- CoAl (Pm-3m), interstitial sulfur atom, H2S and H2 partial pressures of 1 bar each, compound formation neglected: r²SCAN+rVV10 on rescaled r²SCAN geometries (remark: not checked against measurements; run without spin, though r2SCAN would give the crystal moments; the small cell strains the interstitial, raising its energy) log10 of the sulfur solubility (atoms per host atom) at 100 °C -84.2, log10 of the sulfur solubility (atoms per host atom) at 400 °C -47.7, log10 of the sulfur solubility (atoms per host atom) at 800 °C -30.6
- dissociation of adsorbed HCOOH into adsorbed HCOO and H on CH2CHCH2-precovered Mo(110) (2.7 CH2CHCH2 per nm²), A = 1.12 nm²: harmonic transition-state theory on RPBE//rev-vdW-DF2 (remark: the barrier may be too high, as the path starts above the reactants' lowest state) 200 °C forward rate constant, log10(k/s⁻¹) 12.5, 300 °C forward rate constant, log10(k/s⁻¹) 12.8, 400 °C forward rate constant, log10(k/s⁻¹) 13.0, lg(k_rev/s⁻¹) at 300 °C, site-normalised, unit coverages 0.1
- methyl-functionalized amorphous SiO2 (model of SiOCH) with 2.8 Si-CH3/nm² and 1.4 OH/nm², reaction O-H* + HfCp2Me2 → O-Hf(C5H5)Me2* + CpH (HfCp2Me2 = bis(cyclopentadienyl)dimethylhafnium), supercell area of 1.45 nm²: r²SCAN+rVV10 (remark: one patch of a glass that a learned potential made; the slab may have a lower form) Hf-O distance of the bond formed in the reaction, in the product geometry 1.95 Å
- hydroxylated monoclinic HfO2(-111) with 2.3×10¹⁴ cm⁻² terminal and 2.3×10¹⁴ cm⁻² bridging OH groups, reaction O-H* + ZnEt2 → O-ZnEt* + C2H6 (first ligand exchange), surface supercell of 1.31 nm²: RPBE//r²SCAN+rVV10 (remark: not checked against measurements) pre-reaction adsorption energy, negative when bound 0.53 eV, E_rxn (separated products vs. separated reactants) -0.64 eV, best-site reaction energy including product desorption, from separated reactants to separated products (best of the sites found) -0.92 eV, reaction energy to the adsorbed product state, referenced to the separated reactants, before desorption -0.34 eV, product desorption energy -0.29 eV
- low-density a-InGaZnO4 model with ρ = 5.24 g·cm⁻³, O atom (bonded to 3 In and 1 Ga; 3.50 Å from the defect) at an O vacancy (charge +2; the missing O was bonded to 2 Ga and 1 Zn; nearest metals Zn at 2.3 Å, Ga at 2.5 Å, Ga at 2.7 Å, In at 3.3 Å and Ga at 3.8 Å): HSE06 on r²SCAN geometries (remark: such values missed their lab check; a learned potential made the glass; includes a lasting rearrangement of the glass) NQCC C_Q for ¹⁷O -2.63 MHz
- O-atom transfer Ni(CO)3(g) + N2O(g) → NiO(CO)3(g) + N2(g): transition-state theory with Eckart tunneling on CCSD(T)//ωB97X-D3(BJ) (remark: the same calculation in ωB97M-V missed its lab check on rates; needs a change of spin, so may be far slower; a far lower saddle may exist; a path in another spin may be far faster; its basis overbinds saddles with such heavy atoms, so the barrier is probably too low) log10(k∞/cm³ molecule⁻¹ s⁻¹) at 100 °C on the triplet surface -44.9, log10(k∞/cm³ molecule⁻¹ s⁻¹) at 200 °C on the triplet surface -38.0, log10(k∞/cm³ molecule⁻¹ s⁻¹) at 300 °C on the triplet surface -33.4, log10(k∞/cm³ molecule⁻¹ s⁻¹) at 400 °C on the triplet surface -30.2
- LiC6 (P6/mmm), orientation-averaged, single crystal, diffuse surface scattering (p = 0): PBEsol + a Boltzmann size-effect model (remark: not checked against measurements; its bulk resistivity comes from a calculation that missed its lab check) 295 K resistivity of a 5 nm-thick film 26.1 μΩ·cm, 295 K resistivity of a 10 nm-thick film 17.4 μΩ·cm, 295 K resistivity of a 20 nm-thick film 12.4 μΩ·cm, 295 K resistivity of a 50 nm-thick film 9.01 μΩ·cm
- Si0.5Ge0.5(100)-(2×1), with one F on each dimer atom, etch step (*Ge)SiF3 + H(g) → *Ge• + SiHF3(g) (H• breaking the last Si-Ge back bond, from the Si side; once the site has reacted with 2 F2), at a site where one Si atom starts bonded to F at 1.56, F at 1.59, F at 1.59, Ge at 2.36 Å, 1.22 nm² cell: r²SCAN+rVV10 (remark: this method missed its lab check on barriers; no saddle was found; one random arrangement of the alloy; semilocal DFT tends to lower or remove radicals' barriers; the barrier from the intact adsorbed state is unknown) forward activation energy, relative to the initial state (IS) 0.00 eV
- the gas-phase dissociative electron attachment e⁻ + SiH(NEt2) → SiH + NEt2⁻: r²SCAN-D4//ωB97X-D3(BJ) (remark: not checked against measurements) thermodynamic energy threshold E_thr at 0 K 3.20 eV
- additional F atom in a-WN, mean of the supercells, without zero-point correction: PBEsol on rescaled r²SCAN geometries (remark: not checked against measurements; a cell of the glass isn't fully settled; for H in metallic glasses such barriers are mostly above the measured ones; a learned potential made the glass) activation energy for permeation per atom relative to F2 gas 0.20 eV, Ea,diff 2.72 eV
- the gas-phase dissociative ionization e⁻ + W(vinyl)F5 → W(vinyl)F4 + F⁺ + 2 e⁻: B2GP-PLYP-D3(BJ)//ωB97X-D3(BJ) (remark: not checked against measurements) thermodynamic energy threshold E_thr at 0 K 21.54 eV
- fifth transition state in the aqueous cleavage of the Ge-Si bond of Ge(SiH3)F2-SiH3 (a cluster model of SiGe) by HF2⁻, 3 further explicit waters, etchant at 1 mol/L, associative path; at this point: 2 H transfers: ωB97M-V/SMD//B3LYP-D4 charge of the central Ge in Knizia's intrinsic atomic orbital scheme 1.47 e, IAO charge q(Si) of the leaving atom -0.24 e
- gas-phase dissociative electron attachment e⁻ + SiMe(OH) → Si(OH)⁻ + CH3: ωB97M-V//ωB97X-D3(BJ) (remark: not checked against measurements) thermodynamic energy threshold E_thr at 0 K 2.92 eV
- GeAsSe (Pnna), interstitial cobalt atom: r²SCAN+rVV10 Bader charge on Co for defect charge state q = +2 0.83 e, Bader charge on Co for defect charge state q = +1 0.53 e, Bader charge on Co for defect charge state q = 0 0.25 e, Bader charge on Co for defect charge state q = -1 0.01 e
- cyclo[CCCH(O)CHCHCH](ads) → CHCHCHCCCHO(ads) on Ir(211): harmonic transition-state theory on rev-vdW-DF2 (remark: this method missed its lab check on barriers) 200 °C forward rate constant, log10(k/s⁻¹) 5.1, 300 °C forward rate constant, log10(k/s⁻¹) 6.5, 400 °C forward rate constant, log10(k/s⁻¹) 7.6, log10 kr (s⁻¹) for the reverse reaction at 300 °C 3.0
- single In interstitial in silicon-rich amorphous SiN:H with 13% H content, mean over the most stable site of each cell: r²SCAN+rVV10 on r²SCAN geometries (remark: not checked against measurements; the glass is a bond-switching model; charge or spin leaves the guest in some cells) (+/0) level relative to the valence band maximum 1.73 eV
- SiF4 adsorbed on H-terminated 4H-SiC(0001), with one H on each top Si atom, molecular adsorption, coverage 1.02 nm⁻²: r²SCAN+rVV10 surface deformation energy 0.00 eV, adsorbate deformation energy 0.00 eV, interaction energy of the deformed adsorbate and surface -0.18 eV, nonlocal dispersion contribution to the adsorption energy -0.14 eV, zero-point energy change upon adsorption (ΔZPE) 0.01 eV, top harmonic vibrational wavenumber of the adsorbate 1023 cm⁻¹
- short-circuited NbN(111)/Hf0.5Zr0.5O2(001)/NbN(111) capacitor with a polar Pca2_1 film and N-terminated electrodes, d = 8 cation planes, ordered cation sublattice, B1-phase NbN strained to be commensurate with the film, one domain, abrupt junctions, P referred to the cubic fluorite parent phase: RPBE on r²SCAN+rVV10 geometries (remark: the same calculation in HSE06 missed its lab check; an electrode reconstructed) Schottky barrier for electrons ΦBn (P away from the contact) 1.88 eV, n-type SBH (polarization into the interface) 3.18 eV, hole Schottky barrier height with polarization pointing away from the interface 2.36 eV, Φp (P pointing toward the interface) 1.06 eV
- Hf0.5Zr0.5O2 with the monoclinic P21/c structure and 6.25% cationic substitution by Ce, epitaxially strained to the (001) plane of the polar phase at +1% biaxial strain, in its own lowest-energy orientation, single Hf15Zr15Ce2O64 SQS: DFT-r2SCAN (remark: not checked against measurements) shortest lattice parameter of the pseudocubic cell 5.129 Å, bpc (apc ≤ bpc ≤ cpc) 5.276 Å, longest pseudocubic lattice constant 5.339 Å
- β-Si3N4(0001) with NH2 and NH coverages of 6.0 and 6.0 nm⁻², etch step (*N)2Si(OH)2 + H2O(g) → (*N)Si(OH)3 + *NH (H2O breaking the Si-N back bond, with a neighbouring group of the surface as the proton's relay; once the site has reacted with 1 H2O; the site also has a dative bond to *NH2), in-plane cell area of 1.50 nm²: HSE06-D3(BJ)//r²SCAN+rVV10 theoretical thin-slab bandgap (before the etch step, surface states included) 4.31 eV, HOMO level of the slab before the etch step (E_vac = 0) -5.00 eV, slab conduction band minimum (CBM) including surface states, relative to vacuum, before reaction -0.69 eV
- AlN(0001), with NH2 on three in four of the top Al atoms and NH3 on the rest, carrying the product of Ru(tmm)(CO)3 → Ru(tmm)(CO)2* + CO, reaction Ru(tmm)(CO)2* + H2 → RuH(CO)2(tmm·H)* (and then RuC6H8O2 leaves to the gas), 10 Pa gas pressure, 1.00 nm² cell: transition-state theory on r²SCAN+rVV10 (remark: not checked against measurements; an upper limit; the polar slab has an unscreened field; the precursor's own reaction is doubtful; the saddle may be that of another motion) log10(r_net / s⁻¹) per site at 150 °C, competing reactions neglected -5.8, log10(r_net / s⁻¹) per site at 250 °C, competing reactions neglected -3.9, log10(r_net / s⁻¹) per site at 350 °C, competing reactions neglected -2.6, log10(r_net / s⁻¹) per site at 450 °C, competing reactions neglected -1.7
- delta-NbNi3, r²SCAN geometry, a < c < b setting: r²SCAN+SOC + Boltzmann transport with a constant mean free path (remark: the same calculation in r2SCAN missed its lab check; a component's sign depends on the scattering that is assumed; so anisotropic that a polycrystal's value can lie far from the mean) normal Hall coefficient at 295 K (low field along a, negative for n-type conduction) 2.20 ×10⁻¹⁰ m³/C, ordinary RH (B ∥ b, B → 0, 295 K) 3.72 ×10⁻¹⁰ m³/C, weak-field ordinary Hall constant at 295 K for a c-axis field (positive if hole-like) -0.170 ×10⁻¹⁰ m³/C, ordinary ⟨RH⟩ (295 K, B → 0, orientation average) 1.92 ×10⁻¹⁰ m³/C
- acetylacetone (enol) adsorbed on TiN(111), with a full layer of NH in the places of the next N, molecular adsorption, coverage 1.08 nm⁻²: rev-vdW-DF2 (remark: not checked against measurements; an idealized termination) ΔE_ads (negative means binding) -0.53 eV
- B-Ta2O5, copper dopant on a tantalum site: r²SCAN with HSE06 band edges (remark: such peaks were too low in GaN; this method missed its lab check on levels) photoluminescence peak energy for radiative recombination of a conduction-band electron with the defect in charge state -2 1.58 eV
- Al2O3 on In-terminated InAs(001), Al atom (bonded to 4 O at 1.69 to 1.85 Å; 1.8 Å into the amorphous Al2O3 from the interface) in a stack: r²SCAN ΔSCF on HSE06 geometries (remark: atoms' shifts narrowly missed their lab check; one small model of the interface; the frozen core made Al's shifts 12% off in test molecules) Al 2p core-level shift with respect to the mean binding energy in the a-Al2O3 interior -0.20 eV
- amorphous oxide with a metal composition of In:Ga:Zn = 3:1:1, In atom (bonded to 6 O at 2.12 to 2.28 Å), quenched structure 4, no defects: LAK on r²SCAN geometries (remark: such values missed their lab check, which had only other elements; a learned potential made the glass) quadrupole coupling constant C_Q of ¹¹⁵In 149 MHz
- elementary step Al(CH3)3Cl* + NiCl* → Al(CH3)2Cl* + Ni(CH3)Cl* on Al/Ni-terminated NiAl(110): optB88-vdW//rev-vdW-DF2 (remark: the same calculation in rev-vdW-DF2 missed its lab check; the path may rise further; only an estimate, as no saddle converged) Ea relative to separately adsorbed reactants 0.38 eV
- amorphous In-Ga-Zn oxide (In:Ga:Zn = 1:3:6), Zn atom (bonded to 4 O; to 5 O without the defect; 1.87 Å from the defect) at an O vacancy (charge 0; the missing O was bonded to 4 Zn; nearest metals Zn at 1.6 Å, Zn at 1.7 Å, Zn at 1.8 Å, Zn at 1.9 Å and Zn at 2.7 Å): LAK on r²SCAN geometries (remark: such values missed their lab check; a learned potential made the glass) C_Q (e²qQ/h) of ⁶⁷Zn -14.7 MHz
- H_i in a-In-Ga-Zn-O (In:Ga:Zn = 2:1:1), charge: -1, H–Zn bond: 1.64 Å, H–In bond: 1.83 Å, nearest O to H: 2.67 Å: DFT-r2SCAN (remark: a learned potential made the glass; this method's wavenumbers just missed their lab check) harmonic ν_max of H 1794 cm⁻¹, QTAIM charge of H -0.43 e
- La-doped wurtzite Al0.75Sc0.25N with La on 12.5% of cation sites, zero stress, one Al30Sc12La6N48 special quasirandom structure (SQS), single-domain: DFT-r2SCAN (remark: not checked against measurements) piezoelectric modulus e33 2.14 C/m2, piezoelectric modulus e31 -0.69 C/m2, piezoelectric modulus e15 -0.43 C/m2, effective thin-film piezoelectric coefficient e31,f -1.80 C/m2
- CoSi2, densely packed, square-faceted A step on the (111) facet, fluorite phase, monolayer step from vicinal (223), unreconstructed 15.2 Å terraces topped by an intact Si-Co-Si triple layer, PBEsol-preferred edge termination at the middle of the chemical potential range, its most undercoordinated atom Si with 5 neighbors, 1 extra Si per repeat unit beyond bulk and terraces: r²SCAN+rVV10 on rescaled PBEsol geometries (remark: such dipoles came out smaller than the few measured ones) dipole moment per step-edge period μ_step (positive for a work function decrease) 0.298 D
- pristine Ru(0001), reaction Ru(PhEt)(Et-chd) → Ru(PhEt)* + Et-chd* (Ru(PhEt)(Et-chd) = (1-ethyl-1,4-cyclohexadiene)(ethylbenzene)ruthenium) at a full inhibitor layer of trimethoxy(propyl)silane (bound by Si(nPr)(OMe)3 → SiC6H15O3* + ½ H2; 1.9 per nm²), less one molecule per cell,, 10 Pa gas pressure, 1.57 nm² cell: transition-state theory on r²SCAN+rVV10 (remark: not checked against measurements; an upper limit; with estimated vibrations) decadic logarithm of the reaction probability per incident molecule at 250 °C 0.0